r²SCAN+rVV10 gives substitutional N_O defect at the (010) 180° domain wall of Pca2_1 Hf0.5Zr0.5O2 (wall retaining the tetragonal pattern and polar-layer alignment, layer-by-layer cation order along [001], q = -1, defect at reduced coordinates (0.25, 0.25, 0.25) of the nonpolar parent structure, 4-fold oxygen site, 53 Å² of wall per defect) a shortest N bond length at the most stable site at the domain wall of 2.09 Å, a net atomic charge of N from Bader analysis, most stable site at the DW of -1.70 e, a shortest bond length of N in the energetically favoured domain of 2.09 Å and a Bader charge of N in its preferred domain of -1.70 e.